Calculations on Cr₃Pt₃Au₂ (space group Cmmm, #65) with r2SCAN meta-GGA (remark: not the ground state) yield an average distance from Au to its 12 nearest neighbors of 2.813 Å.
With SCAN, we obtain for Te substituting for S in MgSO4 (space group I-4) (1 in 4) a median photon energy of the optical transitions of 12.28 eV.
With PET-OMAD-S (machine-learned potential), we obtain for Al₂ScCd (space group I4/mmm, #139) an average volume per atom of 18.2 Å³ per atom.
Calculations on Hg on the Al site (Hg_{Al}) in SrTiPt₂Al (space group I-4m2, #119) (1 out of 5) with OFR2 yield an electronic DOS in a window of about ±0.4 eV centered on the Fermi energy of 0.887 states/eV per atom.
With SevenNet-l3i5 (machine-learned potential), we obtain for the (010) surface of HfTi2CrC4 (space group C2/m) (6.1 Å film) a surface energy σ of 2.78 J/m².
With HSE06 hybrid DFT, we obtain for a neutral W-on-Ti antisite in WTi2VO8 (space group Cmmm) (24-atom cell, from the pure elements) (remark: not the ground state; doubtful: it includes the strain energy of another functional's geometry) an E_f of 4.43 eV.
Calculations on a neutral vacancy on the I sublattice (V_{I}) in paraelectric SbSI (supercell of 24 atoms) with r2SCAN+D3(BJ) yield an average outward displacement of the defect's nearest neighbors of -0.128 Å and a largest displacement magnitude among host-lattice atoms of 0.195 Å.
With DFT (PBEsol), we obtain for the (100) surface of LaRhNiSi2 (space group P4/nmm) (6.1 Å film) an electronic DOS in a window of about ±0.2 eV centered on the Fermi energy of 0.948 states/eV per atom.